First-principles data

- Ga₂AlAs₃ (P3m1), (112̄0) surface, 4.0 Å film: DFT (r2SCAN) surface energy 0.61 J/m2
- rutile SnO2 (P42/mnm), (100) surface, 7.2 Å film: PW91 (remark: doubtful: it includes the strain energy of another functional's geometry) surface energy 1.08 J/m2
- InSn (C2/m), (010) surface, 11.3 Å film: PET-OMat-S (machine-learned potential) surface energy 0.29 J/m2
- HfTaC₂ (R3̄m), (101̄0) surface, 4.6 Å film: PET-OMAD-S (machine-learned potential) surface energy 4.10 J/m2
- ferroelectric LiTaO₃, (112̄0) surface, 5.1 Å film: SevenNet-l3i5+D3(BJ) (machine-learned potential) surface energy 1.30 J/m2
- CaZn2AsSb (P3m1), (11-20) surface, 6.4 Å film: DFT (PBEsol) surface energy 0.63 J/m2
- WRuO₄ (Cmmm), (010) surface, 3.4 Å film: DFT (PBE) (remark: doubtful: it includes the strain energy of another functional's geometry) surface energy 0.70 J/m2
- CaZn₂Ge₂ (P4/nmm), (100) surface, 8.5 Å film: PET-OMAD-S (machine-learned potential) surface energy 0.77 J/m2